DFT results

[ωB97X-D3(BJ)] the reactant complex of the gas-phase abstraction TaH3Cp2 + CH3 → TaH2Cp2 + CH4, doublet: Ta–H distance (bond broken in the reaction) = 1.75 Å, Mayer bond order (MBO) of the Ta–H bond cleaved during the reaction = 0.89, C-H bond distance (bond that forms during the reaction) = 3.47 Å, MBO(C–H) for the bond formed during the reaction = 0.00